Computed values

crystal, system, theory, remark, result
outward diffusion of N at the Si-terminated C49-TiSi2(021) surface, "axes a < c < b, the most weakly bound atom of an adsorbed layer of 9.8 N atoms/nm² (8 per cell), with the others left on the surface, from its most stable site up to 2.37 Å deep to that on the surface", rev-vdW-DF2 + harmonic transition-state theory, "not checked against measurements; the real surface would probably be partly covered by its own adatoms; the layer reconstructs the surface, and other reconstructions may be lower; a whole plane shifted sideways, so it may depend on the slab's size; a lower route may have been missed; the highest saddle may be that of a move along the surface; rough, as the saddle is mainly a motion of other atoms", log10 of the rate constant in s⁻¹ (200 °C) 7.2; log10 of the rate constant in s⁻¹ (300 °C) 8.2; log10 of the rate constant in s⁻¹ (400 °C) 9.0
glassy SnO2, "reaction Sn-O + H2O → Sn-OH + H-O of one molecule with one Sn-O bond, at one 2.04 Å bond picked as typical, with the attacked Sn bonded to 7 O, and the leaving O to 3 Sn at angles of 109° and 133° to the bond", transition-state theory on r²SCAN+rVV10, "not checked against measurements; a learned potential made the glass; other bonds change too; the search is unsure in glasses with a metal; includes the molecule's move from another atom, where it may react more easily; rough, as the saddle's unstable mode wasn't resolved; no tunnelling or back reaction", "log10 of the rate constant in s⁻¹ (once the molecule is beside the bond, 400 °C) 0.5; log10 of the rate constant in s⁻¹ (once the molecule is beside the bond, 900 °C) 5.8"
hydrogenated amorphous silicon carbonitride (SiCN:H) with 21% H (modelled as Si46N32C26H28), "reaction Si-C + HCl → Si-Cl + H-C of one molecule with one Si-C bond, at one 1.94 Å bond picked for a low transition state, with the attacked Si bonded to 2 N and 2 C, and the leaving C to 4 Si at angles of 85°, 91° and 134° to the bond", transition-state theory on r²SCAN+rVV10, not checked against measurements; the glass is a bond-switching model; this glass's gap and easiest reactions may be those of defects; the highest of 2 saddles; a higher saddle may lie on the way; no tunnelling or back reaction, "log10 of the rate constant in s⁻¹ (once the molecule is beside the bond, 400 °C) 2.8; log10 of the rate per bond in s⁻¹ (in equilibrium with the gas at 1 bar, 400 °C) -0.2; log10 of the rate constant in s⁻¹ (once the molecule is beside the bond, 900 °C) 7.0; log10 of the rate per bond in s⁻¹ (in equilibrium with the gas at 1 bar, 900 °C) 2.4"
inward diffusion of B at the Si-terminated MnP-type RhSi(011) surface, "axes b < a < c, 1.3 B atoms/nm², from its most stable site up to 2.15 Å deep to that 2.15 to 4.3 Å deep", RPBE + harmonic transition-state theory on rescaled rev-vdW-DF2 geometries and vibrations, "not checked against measurements; metastable, as a structure with a displaced host atom lies lower", log10 of the rate constant in s⁻¹ (200 °C) -1.0; log10 of the rate constant in s⁻¹ (300 °C) 1.4; log10 of the rate constant in s⁻¹ (400 °C) 3.1
glassy GeSe2, "reaction Se-Se + HCl → Se-Cl + H-Se of one molecule with one Se-Se bond, at one 2.34 Å bond picked for a low transition state and for a low product, with the attacked Se bonded to 1 Se and 1 Ge, and the leaving Se to 1 Se and 1 Ge at an angle of 101° to the bond", transition-state theory on r²SCAN+rVV10, not checked against measurements; a learned potential made the glass; other bonds change too; may be several orders of magnitude too high; the highest of 2 saddles; the attacked bond doesn't fully break; no tunnelling or back reaction, "log10 of the rate constant in s⁻¹ (once the molecule is beside the bond, 25 °C) -10.1"
penetration of atomic fluorine into the silicon-terminated (011) surface of IrSi, "axes b < a < c, the most weakly bound atom of an adsorbed layer of 5.1 F atoms/nm² (4 per cell), with the others left on the surface, from its most stable site up to 2.15 Å deep to that 2.15 to 4.3 Å deep", r²SCAN+rVV10 + harmonic transition-state theory on rescaled rev-vdW-DF2 geometries and vibrations, "not checked against measurements; a host atom moved far off its site; a whole plane shifted sideways, so it may depend on the slab's size", log10 of the rate constant in s⁻¹ (200 °C) -6.3; log10 of the rate constant in s⁻¹ (300 °C) -3.0; log10 of the rate constant in s⁻¹ (400 °C) -0.8
inward diffusive transport of F at the mixed Al–Co termination of CoAl(110), "the most weakly bound atom of an adsorbed layer of 10.3 F atoms/nm² (7 per cell), with the others left on the surface, from its most stable site on the surface to that 2.15 to 4.3 Å deep", r²SCAN+rVV10 + harmonic transition-state theory on rescaled rev-vdW-DF2 geometries and vibrations, "not checked against measurements; the slab may have a lower magnetic state; magnetic, but relaxed without spin; metastable, as a structure with another adatom moved lies lower; the saddle leads to a state with another adatom moved", log10 of the rate constant in s⁻¹ (200 °C) -34.3; log10 of the rate constant in s⁻¹ (300 °C) -26.1; log10 of the rate constant in s⁻¹ (400 °C) -20.4
inward F transport at the δ-Ni2Si(100) surface terminated by Ni, "axes b < a < c, the most weakly bound atom of an adsorbed layer of 9.6 F atoms/nm² (5 per cell), with the others left on the surface, from its most stable site on the surface to that up to 2.15 Å deep", RPBE + harmonic transition-state theory on rescaled rev-vdW-DF2 geometries and vibrations, "not checked against measurements; the layer reconstructs the surface, and other reconstructions may be lower; metastable, as a structure with another adatom moved lies lower; the saddle leads to a state with another adatom moved", log10 of the rate constant in s⁻¹ (200 °C) -16.6; log10 of the rate constant in s⁻¹ (300 °C) -11.4; log10 of the rate constant in s⁻¹ (400 °C) -7.8
glassy Zr2Al2O7, "reaction Zr-O + H2 → Zr-H + H-O of one molecule with one Zr-O bond, at one 2.23 Å bond picked for a low transition state, with the attacked Zr bonded to 7 O, and the leaving O to 3 Zr at angles of 87° and 146° to the bond", transition-state theory on r²SCAN+rVV10, not checked against measurements; a learned potential made the glass; other bonds change too; the search is unsure in glasses with a metal; no tunnelling or back reaction, "log10 of the rate constant in s⁻¹ (once the molecule is beside the bond, 400 °C) 10.3; log10 of the rate per bond in s⁻¹ (in equilibrium with the gas at 1 bar, 400 °C) -1.8; log10 of the rate constant in s⁻¹ (once the molecule is beside the bond, 900 °C) 11.3; log10 of the rate per bond in s⁻¹ (in equilibrium with the gas at 1 bar, 900 °C) 1.6"
penetration of atomic carbon into the scandium-terminated (010) surface of ScSi, "axes c < a < b, 1.7 C atoms/nm², from its most stable site on the surface to that up to 2.15 Å deep", rev-vdW-DF2 + harmonic transition-state theory, "not checked against measurements; run without spin, though it may be magnetic", log10 of the rate constant in s⁻¹ (200 °C) 5.1; log10 of the rate constant in s⁻¹ (300 °C) 6.4; log10 of the rate constant in s⁻¹ (400 °C) 7.4
inward diffusive transport of nitrogen at the stepped (211)-oriented Ir surface, "the most weakly bound atom of an adsorbed layer of 5.5 N atoms/nm² (4 per cell), with the others left on the surface, from its most stable site on the surface to that up to 2.15 Å deep", BEEF-vdW + harmonic transition-state theory on rescaled rev-vdW-DF2 geometries and vibrations, "not checked against measurements; metastable, as a structure with two adatoms bonded lies lower", log10 of the rate constant in s⁻¹ (200 °C) -9.6; log10 of the rate constant in s⁻¹ (300 °C) -5.7; log10 of the rate constant in s⁻¹ (400 °C) -3.0
F migration at Mo(111) (toward the bulk), "1.9 F atoms/nm², from its most stable site up to 2.15 Å deep to that 2.15 to 4.3 Å deep", r²SCAN+rVV10 + harmonic transition-state theory on rescaled rev-vdW-DF2 geometries and vibrations, not checked against measurements, log10 of the rate constant in s⁻¹ (200 °C) 4.4; log10 of the rate constant in s⁻¹ (300 °C) 5.8; log10 of the rate constant in s⁻¹ (400 °C) 6.7
glassy GeO2, "reaction Ge-O + HBr → Ge-Br + H-O of one molecule with one Ge-O bond, at one 1.75 Å bond picked as typical, with the attacked Ge bonded to 4 O, and the leaving O to 2 Ge at an angle of 135° to the bond", transition-state theory on r²SCAN+rVV10, "not checked against measurements; a learned potential made the glass; other bonds change too; may be several orders of magnitude too high; the highest of 2 saddles; rough, as the saddle's unstable mode wasn't resolved; the attacked bond doesn't fully break; no tunnelling or back reaction", "log10 of the rate constant in s⁻¹ (once the molecule is beside the bond, 25 °C) -7.7; log10 of the rate per bond in s⁻¹ (in equilibrium with the gas at 1 bar, 25 °C) -7.8"
glassy InGaZnO4, "reaction Zn-O + NH3 → Zn-NH2 + H-O of one molecule with one Zn-O bond, at one 1.97 Å bond picked as typical, with the attacked Zn bonded to 5 O, and the leaving O to 1 Ga, 1 Zn and 1 In at angles of 99° and 126° to the bond", transition-state theory on r²SCAN+rVV10, "not checked against measurements; a learned potential made the glass; other bonds change too; the search is unsure in glasses with a metal; includes the molecule's move from another atom, where it may react more easily; the attacked bond doesn't fully break; no tunnelling or back reaction", "log10 of the rate constant in s⁻¹ (once the molecule is beside the bond, 400 °C) 4.3; log10 of the rate constant in s⁻¹ (once the molecule is beside the bond, 900 °C) 8.2"
S out-diffusion at Si-terminated NbSi2(10-12), "1.0 S atoms/nm², from its most stable site up to 2.15 Å deep to that on the surface", r²SCAN+rVV10 + harmonic transition-state theory on rescaled rev-vdW-DF2 geometries and vibrations, "not checked against measurements; a host atom moved far off its site; metastable, as a structure with a displaced host atom lies over 1 eV lower; a lower route may have been missed; rough, as the saddle is mainly a motion of other atoms; the saddle leads to a state with a displaced host atom", log10 of the rate constant in s⁻¹ (200 °C) 10.5; log10 of the rate constant in s⁻¹ (300 °C) 10.9; log10 of the rate constant in s⁻¹ (400 °C) 11.2
glassy GeS2, "reaction Ge-S + NH3 → Ge-NH2 + H-S of one molecule with one Ge-S bond, at one 2.23 Å bond picked as typical, with the attacked Ge bonded to 4 S, and the leaving S to 2 Ge at an angle of 109° to the bond", transition-state theory on r²SCAN+rVV10, not checked against measurements; a learned potential made the glass; may be several orders of magnitude too high; a higher saddle may lie on the way; no tunnelling or back reaction, "log10 of the rate constant in s⁻¹ (once the molecule is beside the bond, 25 °C) 0.6; log10 of the rate per bond in s⁻¹ (in equilibrium with the gas at 1 bar, 25 °C) -10.2"